- amorphous SiO2 with 4.1 OH per nm², tricarbonyl(trimethylenemethane)ruthenium adsorbed on a full inhibitor layer of 1,3-diisopropylimidazol-2-ylidene (bound by IiPr + H* → C9H17N2*; 0.7 per nm²), 1.45 nm² cell, gas at 10 Pa: transition-state theory on HSE06-D3(BJ)//r2SCAN+rVV10 (remark: not checked against measurements; one patch of a glass that a learned potential made; the slab has a lower form; with estimated vibrations) log10 of the fractional coverage of physisorbed or chemisorbed intact molecules in equilibrium with the gas at 250 °C, not counting reactions -7.7